crystal & space group & method & result \\
\hline
aluminum hafnium nitride (Al$_{2}$Hf$_{3}$N$_{5}$) & R3m & r²SCAN & density 9.30 g/cm³; energy above competing phases 142 meV/atom; cohesive energy 6.68 eV/atom; states at Fermi level 0.26 per eV per atom \\
CaFO$_{3}$V & Pnma & r²SCAN & density 3.62 g/cm³; energy above competing phases -3 meV/atom; cohesive energy 5.87 eV/atom \\